LC-ωPBE-D3(BJ)/SMD//B3LYP-D4 run on the aqueous cleavage of the Si-N bond of SiF3-NHSiF3 (a cluster model of silicon nitride) by HF with H3O⁺, 3 further explicit waters, etchant at 1 mol/L, its parts already together, associative path (remark: this method missed its lab check; a structure keeps a stray imaginary mode) finished: Gibbs free energy of the product complex relative to the separated reactants at 25 °C = -29.2 kJ/mol
PBE0-D3(BJ)/SMD//B3LYP-D4 run on the aqueous cleavage of the Si-O bond of Si(CH3)(OH)2-OSiH3 (a cluster model of a low-k organosilicate) by H2F3⁻, 3 further explicit waters, etchant at 1 mol/L, associative path (remark: this method missed its lab check) finished: Gibbs free energy of the product complex relative to the separated reactants at 25 °C = 8.0 kJ/mol
LC-ωPBE-D3(BJ)/SMD//B3LYP-D4 run on breaking of the germanium-germanium bond in Ge(GeH3)(OH)2-GeH3 (a molecular model of germanium) by the OH⁻ ion in water, no further explicit waters, etchant at 1 mol/L, associative path (remark: this method missed its lab check; with so few waters the separated reactants lie too high, so the etchant seems too reactive) finished: Gibbs free energy of the product complex relative to the separated reactants at 25 °C = -26.9 kJ/mol
r2SCAN-D4/SMD//B3LYP-D4 run on the aqueous cleavage of the Ge-Ge bond of Ge(OH)2-Ge on an edge of a ten-atom cage cut from germanium and capped with H, as on a (100) face (a cluster model of germanium) by HF2⁻, 3 further explicit waters, etchant at 1 mol/L, associative path (remark: this method missed its lab check) finished: Gibbs free energy of the product complex relative to the separated reactants at 25 °C = 17.3 kJ/mol
LC-ωPBE-D3(BJ)/SMD//B3LYP-D4 run on the aqueous cleavage of the Si-N bond of SiF3-N(SiH3)2 (a cluster model of silicon nitride) by acid hydrolysis with H3O⁺, 1 further explicit water, etchant at 1 mol/L, associative path (remark: this method missed its lab check; with so few waters the separated reactants lie too high, so the etchant seems too reactive) finished: Gibbs free energy of the product complex relative to the separated reactants at 25 °C = -8.2 kJ/mol
LC-ωPBE-D3(BJ)/SMD//B3LYP-D4 run on breaking of the Si-N bond by H2PO4⁻(aq) in SiN_x modeled as the cluster Si(NH2)(OH)2-NHSiH3, 3 further explicit waters, etchant at 1 mol/L, associative path (remark: this method missed its lab check) finished: Gibbs free energy of the product complex relative to the separated reactants at 25 °C = -25.0 kJ/mol
PBE0-D3(BJ)/SMD//B3LYP-D4 run on the aqueous oxidation of the In-As bond of In(OH)2(H2O)-AsH2 (a cluster model of InAs) by H2O2, 1 further explicit water, etchant at 1 mol/L, multistep oxidation (remark: this method missed its lab check; includes the metal's uptake of water; the metal may hold too few waters) finished: Gibbs free energy of the product complex relative to the separated reactants at 25 °C = -249.6 kJ/mol
ωB97M-V/SMD//B3LYP-D4 run on acid hydrolysis of the Ga–As bond in the GaAs cluster model Ga(OH)2(H2O)-AsH2 by aqueous H3O⁺, 1 further explicit water, etchant at 1 mol/L, hydrolysis (remark: this method missed its lab check; includes the metal's uptake of water; the metal may hold too few waters; with so few waters the separated reactants lie too high, so the etchant seems too reactive) finished: Gibbs free energy of the product complex relative to the separated reactants at 25 °C = -10.3 kJ/mol
LC-ωPBE-D3(BJ)/SMD//B3LYP-D4 run on aqueous cleavage of the Zn-O bond of Zn(OH)(H2O)2-OGa(OH)2(H2O) (a cluster model of an oxide of In, Ga, Zn or Sn, such as IGZO or ITO) by water, 3 further explicit waters, in pure water, hydrolysis (remark: this method missed its lab check; includes the metal's uptake of water; the metal may hold too few waters; forms with a further bridge, which can be much lower, were left out) finished: Gibbs free energy of the product complex relative to the separated reactants at 25 °C = 7.7 kJ/mol
PBE0-D3(BJ)/SMD//B3LYP-D4 run on aqueous GaCl2(H2O)-OGa(OH)2(H2O) + HF2⁻ reaction (Ga–O cleavage, Ga2O3 cluster model), 3 further explicit waters, etchant at 1 mol/L, a path on which the metal first binds the new group (remark: this method missed its lab check; includes the metal's uptake of water; the metal may hold too few waters; forms with a further bridge, which can be much lower, were left out) finished: Gibbs free energy of the product complex relative to the separated reactants at 25 °C = -17.5 kJ/mol
ωB97M-V/SMD//B3LYP-D4 run on the aqueous cleavage of the Ge-Ge bond of GeH2(GeH3)-GeH3 (a cluster model of germanium) by OH⁻, no further explicit waters, etchant at 1 mol/L, associative path (remark: this method missed its lab check; with so few waters the separated reactants lie too high, so the etchant seems too reactive) finished: Gibbs free energy of the product complex relative to the separated reactants at 25 °C = 29.2 kJ/mol
ωB97M-V/C-PCM//B3LYP-D4 run on breaking of the Si-N bond by OH⁻(aq) in SiN_x modeled as the cluster Si(OH)3-NHSi(NH2)3, 3 further explicit waters, etchant at 1 mol/L, associative path (remark: this method missed its lab check) finished: Gibbs free energy of the product complex relative to the separated reactants at 25 °C = -36.5 kJ/mol